With PBEsol, we obtain for rock-salt BeO (remark: this method missed its lab check; the rock-salt cell is probably only metastable; the soft mode is very sensitive to the pseudopotentials) a static dielectric constant (at 0 K) of 214. Calculations on orthorhombic La1 O3 Yb1 (No. 62) with r2SCAN+rVV10 with PBEsol's Born charges and ε∞ yield a static dielectric constant (at 0 K) of 30.